Simulation summary

HSE06 predicts that N_O point defect close to the interface of amorphous HfO2 on amorphous InGaZn4O7 (0.5 Å from interface 1 on the amorphous InGaZn4O7 side) (remark: one site in one model; the glass itself may hold the carrier; its depth differs with its charge; this method missed its lab check) has a transition level above valence band of amorphous InGaZn4O7 (+2/+1) of 1.56 eV.
HSE06 predicts that near-interface oxygen vacancy in a-Al2O3/a-InGaZn4O7 (0.1 Å from interface 1 on the amorphous Al2O3 side) (remark: one site in one model; one charge is only metastable; a nearby site is lower; a lower state of another sort isn't counted; a lower structure may be missing; this method missed its lab check) has a transition level above valence band of amorphous InGaZn4O7 (+2/+1) of 3.27 eV and a transition level above valence band of amorphous InGaZn4O7 (+2/0) of 2.76 eV.